First-principles data

Compound; Method; Remark; Result
Ni diffusion along the (10-12)[1-210] symmetric tilt grain boundary in hcp Ru; RPBE; the same calculation in r2SCAN missed its lab check; "E_a along [1-210], with any defect formation energy included 3.69 eV; E_a along [10-1-1], with any defect formation energy included 3.78 eV"
In diffusion in bulk Cu; PBEsol; the same calculation in r2SCAN missed its lab check; Arrhenius activation energy for diffusion, including any point-defect formation term 1.80 eV